First-principles data

According to PBEsol on r2SCAN geometries, the midpoint of the γ-line for 1/6[11$\bar{2}$] slip on (111) in a disordered fcc Cu$_{0.5}$Pt$_{0.5}$ solid solution (segregation not included) (remark: not checked against measurements) has a generalized stacking fault energy (GSFE) of 241 mJ/m².